Computed values

[SG4] hexagonal TiCoAl intermetallic in P63/mmc, (10-10) slab, 10.8 Å film: work function φ = 3.34 eV
[HSE06 hybrid DFT] monoclinic LiSbS(010) surface in P21/m, 10.9 Å film: work function φ = 4.22 eV
[r2SCAN meta-GGA] Ta4Mo in R-3m, (0001) surface, 9.4 Å film: work function φ = 3.65 eV
[HSE06 hybrid DFT] PtGaSi (platinum gallium silicide), thin (101)-oriented layer, about 10 Å thick (on the ordered crystal's own axes), with In for the outermost Ga: work function φ = 4.55 eV
[r2SCAN meta-GGA] tetragonal PuOs2Si2 (plutonium osmium silicide) in I4/mmm, (100) slab, 8.2 Å film: work function φ = 4.36 eV
[r²SCAN+rVV10] Ni3C in P6322, (11-20) surface, 9.0 Å film: work function φ = 4.66 eV
[r²SCAN+D4] tetragonal La5Cu4Zn intermetallic in P4/mmm, (110) slab, 7.6 Å film: work function φ = 2.92 eV
[r2SCAN meta-GGA] tetragonal V7Rh intermetallic in I4/mmm, (100) slab, 6.3 Å film: work function φ = 4.76 eV
[DFT (PBEsol)] BaCaSi in Pnma, (010) surface, 5.0 Å film: work function φ = 2.03 eV
[DFT (PBEsol)] monoclinic AuTe2Cl(010) surface in Cm, 4.0 Å film: work function φ = 5.35 eV
[DFT (PBEsol)] Ca2PdCuAl4 in Amm2, (010) surface, 4.2 Å film: work function φ = 3.19 eV
[DFT (PBEsol)] tetragonal V3B2 (vanadium boride) in P4/mbm, (100) slab, 8.5 Å film: work function φ = 4.22 eV